Simulation summary

r2SCAN meta-GGA gives CuRbCs₄O₂Se (P4/mmm, tetragonal) a theoretical band gap of 1.0 eV.

BLYP predicts that Al₄InN₂P₃ (R3m, rhombohedral) (under biaxial strain of +3% in the (10-10) plane) has a theoretical band gap of 0.0 eV.

HSE06 hybrid DFT predicts that Al₃NiCo₂ (C2/m, monoclinic) (under biaxial strain of -1.5% in the (001) plane) has a theoretical band gap of 0.0 eV.

DFT (PBEsol) gives InNiRhY (Imm2, orthorhombic) a theoretical band gap of 0.0 eV.

r2SCAN meta-GGA predicts that Au6LiAg (Cmmm) (+0.75% uniaxial strain along [010]) has a theoretical band gap of 0.0 eV.

HSE12 predicts that ZrZnCu₂Se₄ (I-42m, tetragonal) (+3% shear, axes [001] and [100]) has a theoretical band gap of 2.1 eV.

r2SCAN meta-GGA gives La5ScO9 (Cm) a theoretical band gap of 4.2 eV.

WC predicts that Ca3PBr3 (Pm-3m) (on the lattice of Ca3AsBr3) has a theoretical band gap of 1.6 eV.